Q: What does r²SCAN+SOC give for ScHf5C6 (No. 12) (remark: doubtful: it includes the strain energy of another functional's geometry)?
A: The E_f is -1.0 eV/atom.

Q: What does r²SCAN+rVV10 give for Ni3Fe (No. 129) (remark: doubtful: it includes the strain energy of another functional's geometry)?
A: The E_f is 0.0 eV/atom.

Task: estimate the rVV10 result for BaMg2AgIn (No. 107) (remark: doubtful: it includes the strain energy of another functional's geometry).
Answer: E_f -0.3 eV/atom

Task: estimate the HSE06 result for AgAuPdSn (F-43m) (remark: doubtful: it includes the strain energy of another functional's geometry).
Answer: E_f -0.3 eV/atom

Q: What does PET-OMat-S (machine-learned potential) give for Mg5PdCu4 (No. 123)?
A: The E_f is -0.2 eV/atom.

Task: estimate the r²SCAN result for Ca2RhPd3Ge4 (No. 115).
Answer: E_f -0.7 eV/atom

Task: estimate the HSE06 result for CsLiAg2Br4 (No. 23).
Answer: E_f -1.2 eV/atom

Task: estimate the PBEsol result for Ni2Cu13 (No. 2).
Answer: E_f 0.0 eV/atom

Task: estimate the PET-OMat-S (machine-learned potential) result for NbCuAl (I4mm).
Answer: E_f -0.2 eV/atom

Q: What does PET-OMat-S (machine-learned potential) give for FeCo5Ni12 (No. 65)?
A: The E_f is 0.0 eV/atom.

Q: What does HSE06 give for RuCoNi2 (No. 166) (remark: doubtful: it includes the strain energy of another functional's geometry)?
A: The E_f is 0.2 eV/atom.

Task: estimate the HSE06 result for Ba4SrZn5 (No. 123) (remark: doubtful: it includes the strain energy of another functional's geometry).
Answer: E_f -0.1 eV/atom

Task: estimate the r²SCAN result for MgZn2S2Se (No. 44).
Answer: E_f -1.1 eV/atom

Q: What does r²SCAN give for SrNiIn4 (Cmcm)?
A: The E_f is -0.4 eV/atom.

Q: What does PBEsol give for Y3CuPd3Ga4 (No. 44)?
A: The E_f is -0.8 eV/atom.

Q: What does PBEsol give for AgAsO2 (C2)?
A: The E_f is -0.8 eV/atom.